- Hf2TlC (space group P63/mmc), -1.5% uniaxial strain along [0001]: v2-sregTM calculated band gap 0.00 eV
- Cu2HPSe4 (space group No. 1): PBEsol cell volume per atom 19.0 Å3/atom